* monoclinic Cu5 Ge1 Zn2 (Pm): anisotropic Eliashberg theory in r²SCAN superconducting transition temperature from anisotropic Eliashberg theory with the r2SCAN functional 0.0 K
* ilmenite-type CuVO3 (R-3): r²SCAN+U net magnetic moment μ 0.00 μ_B/atom
* hexagonal B2 Gd1 Ir3 (P6/mmm): r2SCAN meta-GGA ρ_calc 15.62 g/cm3, E_hull (compound itself excluded from the hull) 10 meV atom⁻¹, cohesive energy 7.03 eV per atom, DOS(EF) 0.14 per eV per atom
* monoclinic O6 P1 Sr1 V1 (P2_1/c): r²SCAN, of the electrons alone, at long wavelengths real part of the refractive index 1.860, birefringence δ 0.107